| crystal | system | theory | remark | length of the new I-La bond in the product [Å] |
|---|---|---|---|---|
| LaF3(0001) | ligand transfer F* + HI → I* + HF, which hands I to a top La atom (originally bonded to 9 F), 1.33 nm² cell | r2SCAN+rVV10 | other bonds change too | 3.46 |